First-principles data

When a KBa3SbTe2(021) slab (space group Cc) is calculated with r2SCAN+rVV10, the surface energy is 0.53 J/m².